First-principles data

* BiAlPAs (Pmm2): GGA-PBE lowest optical phonon frequency at Γ (imaginary shown as negative) 61.85 1/cm
* Zn5SSe3Te (Imm2): PET-OMAD-S (machine-learned potential) lowest optical phonon frequency at Γ (imaginary shown as negative) 46.59 1/cm